Simulation summary

orthorhombic Sc₉Te₂ [Cmc2₁], (0 1 0)-oriented surface, terminated by Sc over Sc (out of 3 Sc), 2 Sc (out of 3 Sc) and Sc by r2SCAN meta-GGA => specific surface energy 1.18 J/m2
RuO2 [Pa-3], (111) surface, ending in 3 O over O by r2SCAN meta-GGA => specific surface energy 1.46 J/m2
trigonal Ga₆Ta₁₀C [P-31m], (10-10)-oriented surface, terminated by 2 Ga over 2 Ta by r2SCAN meta-GGA => specific surface energy 2.32 J/m2
Pt [Fm-3m], (100) surface, ending in Pt over Pt by r2SCAN meta-GGA => specific surface energy 2.09 J/m2 [measured: Pt (Fm-3m): mean surface energy = 2.28 J/m² (solid at melting point)]
rhombohedral WCrF₆ [R-3], (11-20)-oriented surface, terminated by F over F and F by r2SCAN+U => specific surface energy 0.83 J/m2
TmNiSi2 [Cmcm], (001) surface, ending in TmNiSi2 over TmNiSi2 by r2SCAN meta-GGA => specific surface energy 1.52 J/m2
ferroelectric KH₂PO₄, (1 0 0)-oriented surface, terminated by O over HO by r2SCAN meta-GGA => specific surface energy 0.43 J/m2
monoclinic NbAlO₄, (1 0 0)-oriented surface, terminated by O over Nb by r2SCAN meta-GGA => specific surface energy 1.28 J/m2
LaSe2 [P4/nmm], (001) surface, ending in Se over La by r2SCAN+rVV10 => specific surface energy 0.61 J/m2
monoclinic V₂Ba₂Te₂O₁₁ [P2₁/m], (1 0 0)-oriented surface, terminated by O (out of VO) over O, V (out of VO) and O by r2SCAN meta-GGA => specific surface energy 0.54 J/m2
trigonal Cu₂LaSrSi₂ [P-3m1], (0001)-oriented surface, terminated by half a layer of Sr over CuSi by r2SCAN meta-GGA => specific surface energy 1.14 J/m2
YCuSe2 [C2/m], (001) surface, ending in Se over Y by r2SCAN meta-GGA => specific surface energy 0.34 J/m2
hexagonal Nb₃TiS₆ [P6₃22], (10-10)-oriented surface, terminated by half a layer of Nb₂S₄ over TiNb₂S₄ by r2SCAN meta-GGA => specific surface energy 1.59 J/m2
tetragonal Au₂Ho [I4/mmm], (1 0 1)-oriented surface, terminated by Au over Ho by r2SCAN meta-GGA => specific surface energy 1.46 J/m2
maricite-type VMgAgO₄, (1 0 0)-oriented surface, terminated by O over V, Ag and 3 O by r2SCAN meta-GGA => specific surface energy 1.05 J/m2
tetragonal HfTe [P4/nmm], (0 0 1)-oriented surface, terminated by Te over Hf by r2SCAN+rVV10 => specific surface energy 0.27 J/m2